Computed values

compound	space group	system	functional	remark	result
ZrSnO3	#148	Ni at an interstitial site (Ni_i)	the study of a defect (r2SCAN+rVV10, against HSE06's band edges)	-	mid-gap defect formation energy in the most favourable chemical-potential limit 2.24 eV; formation energy of the interstitial with the Fermi level at midgap, referenced to the pure element 1.74 eV
PbNi6Mn2Te3O18	#176	-	r2SCAN+U	-	enthalpy of formation -1.42 eV atom⁻¹
(010) BiNbO4 surface	#52	-	band alignment in G0W0 (on r2SCAN's bands)	about 2.0 eV more on a face of like energy	E_vac − E_VBM at the G0W0 level 6.19 eV; electron affinity from one-shot GW 1.72 eV; hole barrier height Φh from GaAs (G0W0, most stable facet) 0.46 eV
CdTe	P6222	interstitial H	a hydrogen-like model (on r2SCAN+rVV10's band mass)	a hydrogen-like estimate	ionisation energy of the defect's deepest level with respect to the closer band edge 0.00 eV; donor depth below Ec 0.00 eV
SrMo2O5(SeO3)2	P-1	-	HSE06 hybrid DFT	-	net magnetization 0.00 μ_B/atom
YFe2B6	#71	-	r2SCAN meta-GGA	-	incompressibility 213 GPa
YbAgS2	I41/amd	(114) surface	r2SCAN+rVV10	perhaps lowered by a distortion	surface energy 0.88 J m-2
Cd2SiO4	Pnma	-	HSE06 hybrid DFT	-	calculated direct gap Eg^dir 3.45 eV; calculated band gap including spin-orbit coupling 3.45 eV
Mg8Hg8Zn16SeS31	#8	-	r2SCANh	-	calculated band gap including spin-orbit coupling 2.64 eV; D_calc 4.66 g cm⁻³; energy relative to competing phases 34 meV atom⁻¹
HoSb	Fm-3m	-	r2SCAN meta-GGA	-	incompressibility 66 GPa
(0001) ScTi2N2 surface	#166	slab: large	RPBE	-	ΔE_ads(OH) at the RPBE level -2.36 eV
Cu2ZnSiTe2Se2	#5	-	a search for surface states (r2SCAN+rVV10)	a learned potential puts a cut that couldn't be used 0.07 J/m² lower	calculated combined extension of occupied and unoccupied surface states into the gap 0.84 eV